- monoclinic HfO₂ (No. 14), nearest-neighbor Cuᵢ–Al_{Hf} pair, charge +3, spin 1/2, about C1 symmetry, nucleus: Al with 6 O at 1.85 to 2.18 Å and 1 Cu at 2.53 Å, part of the defect, 2.96 Å from the atom with the most spin: r²SCAN on HSE06 geometries (remark: the isotropic part lacks core polarization) a_iso(²⁷Al) -0.52 MHz, ²⁷Al dipolar hyperfine coupling b (A∥ = a_iso + 2b) 0.51 MHz
- 2H-AlN, nearest-neighbor B_{Al}–B_{Al} pair, charge -1, spin 1/2, about C1 symmetry, nucleus: Al with 4 N at 1.88 to 1.93 Å, 2.47 Å from the atom with the most spin: r²SCAN on HSE06 geometries (remark: this charge is never the stable one; the isotropic part lacks core polarization) a_iso(²⁷Al) -11.6 MHz, ²⁷Al dipolar hyperfine coupling b (A∥ = a_iso + 2b) 5.64 MHz
- hexagonal La2O3 (P-3m1), Sc on La's site, charge +1, spin 1/2, about Cs symmetry, nucleus: O with 1 Sc at 2.01 Å and 3 La at 2.45 to 2.62 Å, 3.01 Å from the atom with the most spin, mean of 2 alike: DD-PBE0 on HSE06 geometries isotropic ¹⁷O HFCC -5.51 MHz, anisotropic part b of the ¹⁷O hyperfine interaction (A∥ = a_iso + 2b) -7.95 MHz, ¹⁷O NQCC -1.23 MHz, N↑ − N↓ in the atom's Voronoi cell 0.045 electrons
- amorphous InGaZnO_x (In/Ga/Zn molar ratio 1/4/1), Ga atom (neighbours O at 1.90, 1.95, 1.95 and 2.04 Å; H at 1.70 Å; nearest metal Zn at 2.84 Å; 1.7 Å from the defect) at an O vacancy holding one H (charge +1; as H on metal; the missing O was bonded to 1 In, 1 Ga and 1 Zn; nearest metals Ga at 2.1 Å, Zn at 2.1 Å, In at 2.7 Å, Ga at 2.7 Å and Zn at 3.1 Å): LAK ΔSCF on r²SCAN geometries (remark: not checked against measurements; a learned potential made the glass; without the cell's charged background, about 0.2 eV higher per unit of positive charge) Ga 2p chemical shift in binding energy, referenced to the average of all Ga sites in the defect-free film -0.02 eV
- reaction Hf(N(CH3)2)3(Cp)* → Hf(CH3NCH2)(N(CH3)2)2(Cp)* + H* on Hf/N-terminated HfN(100): harmonic transition-state theory on RPBE//rev-vdW-DF2 lg(k_rev/s⁻¹) at 300 °C, site-normalised, unit coverages -8.7, log10 of the reaction probability per incident gas molecule at 300 °C -27.0
- InN(0001) with adsorbed H, reaction H2O(g) + H* → OH* + H2(g) (exchange with a surface group; the molecule's H atom bonds to the surface group's H atom, and the rest of the molecule stays on the surface) at a surface In atom, H coverage of 3/4 monolayer, surface supercell of 1.30 nm²: rev-vdW-DF2//r²SCAN+rVV10 (remark: not checked against measurements) reactant adsorption energy (negative if bound) -0.96 eV, ΔE_rxn from the separated reactants to the separated products -0.54 eV, energy of the adsorbed products relative to the separated reactants, before desorption -0.59 eV, E_des of the gaseous product 0.05 eV
- gaseous Co(SiH3)(CO), name: carbonyl(silyl)cobalt: G0W0@ωB97X-D3(BJ)//ωB97X-D3(BJ) (remark: not checked against measurements) ionisation energy of occupied level 1, counted from the highest, degenerate levels grouped 8.7 eV, ionisation energy of occupied level 2, counted from the highest, degenerate levels grouped 8.9 eV, ionisation energy of occupied level 3, counted from the highest, degenerate levels grouped 9.0 eV, ionisation energy of occupied level 4, counted from the highest, degenerate levels grouped 10.4 eV, ionisation energy of occupied level 5, counted from the highest, degenerate levels grouped 10.7 eV, ionisation energy of occupied level 6, counted from the highest, degenerate levels grouped 10.7 eV
- cubic GaSb, Sb vacancy, defect charge +1, concentration 1e20 cm⁻³, carrier-phonon scattering not included: r²SCAN + T-matrix and Boltzmann transport (remark: this method missed its lab check on dopants that give free carriers; the defect's scattering is probably a little low; a lower structure may have been missed; this charge state may not be the stable one) κL (300 K, boundary MFP 20 nm) 2.66 W m⁻¹ K⁻¹, κL (300 K, boundary MFP 100 nm) 4.16 W m⁻¹ K⁻¹, κL (300 K, boundary MFP 1000 nm) 6.33 W m⁻¹ K⁻¹